Computed values

Calculations on the removal of one surface atom as CCl(g) on diamond(111), with one H on each top C atom, after replacing 1.1 H per nm² by Cl (0.88 nm² cell) with r2SCAN+rVV10 (remark: not checked against measurements; an upper bound) yield a removal energy (at the easiest site found, with any ligands taken from the surface) of 10.00 eV.
With r2SCAN+rVV10, we obtain for the removal of one surface atom as Rh(g) on initially unpassivated rhodium (100) surface with fluorine adsorbed to an areal density of 27.9 atoms/nm² (cell area 1.15 nm²) (remark: not checked against measurements; a rebuilt layer, which a real surface needn't reach; an upper bound; its electronic state is in doubt; r2SCAN+rVV10's magnetism here may be an artefact) a removal energy (at the easiest site found, with any ligands taken from the surface) of 5.74 eV.
Calculations on the removal of one surface atom as Ni(g) on (010)-oriented NiSi (Pnma axes, b shortest) with 3.5 sulfur atoms per square nanometer adsorbed on its previously bare surface (cell area 1.13 nm²) with RPBE//r2SCAN+rVV10 (remark: not checked against measurements; a rebuilt layer, which a real surface needn't reach; an upper bound; the starting surface has a lower form) yield a removal energy (at the easiest site found, with any ligands taken from the surface) of 5.32 eV.
With rev-vdW-DF2//r2SCAN+rVV10, we obtain for the removal of one surface atom as GaBr3(g) on initially bare GaN(10-10), after adsorbing 9.1 HBr per nm² (0.99 nm² cell) (remark: not checked against measurements; a rebuilt layer, which a real surface needn't reach; an upper bound) a removal energy (at the easiest site found, with any ligands taken from the surface) of 0.56 eV.
Calculations on the removal of one surface atom as GeI3(g) on germanium (100) surface, initially bare with p(2×2) buckled dimers, with 7.8 × 10¹⁴ I atoms/cm² adsorbed (cell area 1.28 nm²) with rev-vdW-DF2//r2SCAN+rVV10 (remark: not checked against measurements; a rebuilt layer, which a real surface needn't reach; an upper bound) yield a removal energy (at the easiest site found, with any ligands taken from the surface) of 1.86 eV.
Calculations on the removal of one surface atom as Si(g) on initially bare 4H-SiC(11-20), after adsorbing 3.7 S per nm² (1.07 nm² cell) with rev-vdW-DF2//r2SCAN+rVV10 (remark: not checked against measurements; an upper bound) yield a removal energy (at the easiest site found, with any ligands taken from the surface) of 8.04 eV.
Calculations on the removal of one surface atom as AlF3(g) on structurally rearranged OH-functionalized amorphous Al$_2$O$_3$ that has adsorbed 3.6 HF molecules per square nanometer (cell area 1.11 nm²) with rev-vdW-DF2//r2SCAN+rVV10 (remark: not checked against measurements; a rebuilt layer, which a real surface needn't reach; an upper bound; one patch of a glass that a learned potential made) yield a removal energy (at the easiest site found, with any ligands taken from the surface) of 3.86 eV.
Calculations on the removal of one surface atom as Ag(g) on initially unpassivated silver (100) surface with oxygen adsorbed to an areal density of 24.1 atoms/nm² (cell area 1.33 nm²) with r2SCAN+rVV10 (remark: not checked against measurements; a rebuilt layer, which a real surface needn't reach; an upper bound; the slab may be too thin) yield a removal energy (at the easiest site found, with any ligands taken from the surface) of 3.39 eV.
Calculations on the removal of one surface atom as LaF3(g) on 7.5 HF nm⁻² on initially bare hexagonal La$_2$O$_3$(0001) (cell area 1.20 nm²) with HSE06//r2SCAN+rVV10 (remark: not checked against measurements; a rebuilt layer, which a real surface needn't reach; an upper bound) yield a removal energy (at the easiest site found, with any ligands taken from the surface) of 7.09 eV.
With r2SCAN+rVV10, we obtain for the removal of one surface atom as RuI4(g) on initially unpassivated ruthenium (0001) surface with iodine adsorbed to an areal density of 5.3 atoms/nm² (cell area 0.76 nm²) (remark: not checked against measurements; an upper bound) a removal energy (at the easiest site found, with any ligands taken from the surface) of 12.82 eV.
With rev-vdW-DF2//r2SCAN+rVV10, we obtain for the removal of one surface atom as MgBr2(g) on initially bare MgO(100), after adsorbing 2.8 HBr per nm² (1.41 nm² cell) (remark: not checked against measurements; a rebuilt layer, which a real surface needn't reach; an upper bound) a removal energy (at the easiest site found, with any ligands taken from the surface) of 2.21 eV.
Calculations on the removal of one surface atom as GaCl3(g) on initially clean GaAs(110) after adsorption of 13.3 Cl atoms per nm² (cell area 1.35 nm²) with RPBE//r2SCAN+rVV10 (remark: not checked against measurements; a rebuilt layer, which a real surface needn't reach; an upper bound) yield a removal energy (at the easiest site found, with any ligands taken from the surface) of -0.17 eV.